1. HfN on 2.83 nm HfO2 and 0.5 nm SiO2, cap plane with 1 Al, oxygen plane with 2 C and 1 N: GGA-PBEsol work per unit area to separate the interface into two free surfaces 8.25 J m⁻²